Simulation summary

bare Pt(111), reaction SiCl4 → SiCl3* + Cl* (dissociative adsorption), 1.07 nm² cell | r²SCAN+rVV10 (remark: its electronic state is in doubt) | Si-Cl distance at the transition state (a bond that the reaction breaks) 2.37 Å | lower bound on the transition state's imaginary frequency 36 cm-1